Simulation summary

[SevenNet-l3i5+D3(BJ) (machine-learned potential)] trigonal Al2Se5Zn2 (P-3m1): ΔHf = -0.7 eV atom⁻¹
[AM05] Ni3In2Sn (P6/mmm): ΔHf = -0.2 eV atom⁻¹
[MACE-MPA-0+D3(BJ) (machine-learned potential)] orthorhombic Cs2Se3Zr (Cmcm): ΔHf = -1.4 eV atom⁻¹
[r2SCAN] NbRhIr2 (P4/mmm) (remark: doubtful: it includes the strain energy of another functional's geometry): ΔHf = -0.6 eV atom⁻¹
[MACE-MPA-0 (machine-learned potential)] hexagonal CuNiTa (P-6m2): ΔHf = -0.1 eV atom⁻¹
[r2SCAN+D3(BJ)-ATM] Rb2HOCl (P21/m): ΔHf = -1.8 eV atom⁻¹
[PBEsol] tetragonal Au2BeS4Sn (I-4): ΔHf = -0.3 eV atom⁻¹
[HSE06] IrRu2 (Immm): ΔHf = 0.0 eV atom⁻¹
[PET-MAD-S 1.6+D3(BJ) (machine-learned potential)] tetragonal AuCs5I4 (I4/mmm): ΔHf = -1.6 eV atom⁻¹
[r2SCAN+rVV10] SnGe3 (R-3m): ΔHf = 0.0 eV atom⁻¹
[PBEsol] triclinic As6Cu2Ge3Pb (P1): ΔHf = 0.0 eV atom⁻¹
[OFR2] trigonal CaO3Sr2 (P-3m1): ΔHf = -2.9 eV atom⁻¹
[optB88-vdW] orthorhombic CuIrPt2 (Pmmm): ΔHf = 0.0 eV atom⁻¹
[rVV10] monoclinic MoS4V (Pm): ΔHf = -1.0 eV atom⁻¹
[LDA] tetragonal Au2S4W (I-42m): ΔHf = -0.3 eV atom⁻¹
[PBEsol] rhombohedral Mg2Se2Te3Zn3 (R3m): ΔHf = -0.7 eV atom⁻¹
[PBEsol] monoclinic Cd3GaIn2P3Se3 (Cm): ΔHf = -0.4 eV atom⁻¹
[r2SCAN+SOC] W4Nb2C3Si3 (P3m1): ΔHf = -0.1 eV atom⁻¹
[SevenNet-l3i5 (machine-learned potential)] HgBe3S2Te2 (P3m1) (remark: doubtful: it relaxed to a cell whose proportions differ from the given one's by over 8%): ΔHf = -0.5 eV atom⁻¹
[optB88-vdW] cubic Ca3GaO (Pm-3m): ΔHf = -1.6 eV atom⁻¹
[r2SCAN+rVV10] monoclinic B2F2OPbS2 (Cm): ΔHf = -1.8 eV atom⁻¹
[WC] Pd3InC (Pm-3m): ΔHf = 0.0 eV atom⁻¹
[r2SCAN+rVV10] trigonal In4S3Sb2 (P-3m1) (remark: doubtful: it includes the strain energy of another functional's geometry): ΔHf = -0.4 eV atom⁻¹
[HSE06] MgCu4Te2Se3 (P1) (remark: doubtful: it includes the strain energy of another functional's geometry): ΔHf = -0.2 eV atom⁻¹